Calculated properties

* InGaO3 II, point defect Al_Ga, 12.5% Al-doped: B3LYP theoretical widest gap near the Fermi level 3.481 eV, theoretical gap between filled and empty levels 3.481 eV [measured: undoped InGaO3 (β-Ga2O3 type, C2/m): band gap 3.3 eV (approximate)]
* monoclinic BaSrGeS4 (P2_1/m): PET-OMat-S (machine-learned potential) energy of formation -1.45 eV per atom
* rhombohedral Na3CrH6 (R-3): LDA largest spin moment on one atom 2.816 μB
* rhombohedral Sn2Si7C (11-20) (R3m), d_slab = 7.7 Å: r²SCAN surface energy 1.32 J/m²